Calculated properties

optB86b-vdW predicts that IrTeBr [F-43m] has a density of 8.09 g/cm³ and an energy above competing phases of 72 meV/atom. r2SCAN+U gives NbMoF6 [P4/mmm] a density of 3.58 g/cm³ and a states at Fermi level of 0.162 per eV per atom. DFT (PBE) predicts that La5SbSe4 [I4/mmm] has a density of 6.29 g/cm³, an energy above competing phases of 16 meV/atom, a cohesive energy of 5.27 eV/atom and a states at Fermi level of 0.58 per eV per atom. DFT (PBE) predicts that quaternary Heusler MnCoNiSn [F-43m] has a density of 8.77 g/cm³, an energy above competing phases of 57 meV/atom, a cohesive energy of 4.30 eV/atom and a states at Fermi level of 0.97 per eV per atom. r2SCAN meta-GGA predicts that YScF6 [Fm-3m] has a density of 2.79 g/cm³, an energy above competing phases of 53 meV/atom and a cohesive energy of 6.00 eV/atom. r2SCAN+U predicts that Dy2CrSbO7 [Imma] has a density of 7.69 g/cm³ and an energy above competing phases of -7 meV/atom. Experimentally, MoOCl3 (monoclinic, P21/c) has a density of 3.151 g/cm³ (single crystal, X-ray density, X-ray diffraction). DFT (PBE) predicts that MoOCl3 [P42nm] has a density of 2.51 g/cm³, an energy above competing phases of -18 meV/atom and a cohesive energy of 3.97 eV/atom. r2SCAN+rVV10 predicts that SbI3Cl8 [P-1] has a density of 3.50 g/cm³, an energy above competing phases of -14 meV/atom and a cohesive energy of 2.07 eV/atom. r2SCAN+U predicts that Lu2Cr3O12 [I-4] (no spin) has a density of 2.88 g/cm³. r2SCAN meta-GGA gives TlCuO2 [R-3m] a density of 8.15 g/cm³, an energy above competing phases of 106 meV/atom, a cohesive energy of 3.57 eV/atom and a states at Fermi level of 0.26 per eV per atom. r2SCAN meta-GGA predicts that W4Re2C5 [R-3m] has a density of 16.50 g/cm³, an energy above competing phases of 49 meV/atom, a cohesive energy of 7.83 eV/atom and a states at Fermi level of 0.22 per eV per atom. r2SCAN meta-GGA gives BaMnSbF [P4/nmm] a density of 5.60 g/cm³, an energy above competing phases of -51 meV/atom and a cohesive energy of 4.26 eV/atom. DFT (PBE) gives WRe2B [Pnma] a density of 18.33 g/cm³, an energy above competing phases of -21 meV/atom, a cohesive energy of 7.81 eV/atom and a states at Fermi level of 0.50 per eV per atom. r2SCAN+rVV10 predicts that Th2C2Br [C2/m] has a density of 9.16 g/cm³, an energy above competing phases of 14 meV/atom, a cohesive energy of 6.83 eV/atom and a states at Fermi level of 0.17 per eV per atom. r2SCAN meta-GGA predicts that Th2HfO6 [P-3m1] has a density of 10.19 g/cm³, an energy above competing phases of 98 meV/atom and a cohesive energy of 7.89 eV/atom. r2SCAN meta-GGA predicts that Ba2MnZn2As2O2 [I4/mmm] has a density of 6.13 g/cm³, a cohesive energy of 3.96 eV/atom and a states at Fermi level of 0.05 per eV per atom. DFT (PBE) predicts that BaSc2O4 [Cmcm] has a density of 5.04 g/cm³, an energy above competing phases of 85 meV/atom and a cohesive energy of 6.45 eV/atom. DFT (PBE) predicts that Cs2EuMg2Te4 [Ibam] has a density of 4.10 g/cm³, an energy above competing phases of 5 meV/atom and a cohesive energy of 2.91 eV/atom. r2SCAN meta-GGA predicts that LaZn2Sb2 [P-3m1] (spin polarisation off) has a density of 6.45 g/cm³, a cohesive energy of 2.98 eV/atom and a states at Fermi level of 0.34 per eV per atom. r2SCAN meta-GGA predicts that LaPd3Pt2 [Cmmm] has a density of 12.71 g/cm³, an energy above competing phases of -3 meV/atom, a cohesive energy of 5.32 eV/atom and a states at Fermi level of 0.77 per eV per atom. r2SCAN+U predicts that Ni2Co2O5 [C2/m] has a density of 5.91 g/cm³ and an energy above competing phases of 102 meV/atom. r2SCAN meta-GGA predicts that Ba9Sr11O20 [R-3m] has a density of 5.52 g/cm³, an energy above competing phases of 23 meV/atom and a cohesive energy of 5.23 eV/atom. DFT (PBEsol) gives Li4Ba5Cd2S9 [R3m] a density of 4.00 g/cm³. r2SCAN meta-GGA gives LiSi2BO6 [P1] a density of 2.67 g/cm³, an energy above competing phases of 30 meV/atom and a cohesive energy of 6.23 eV/atom.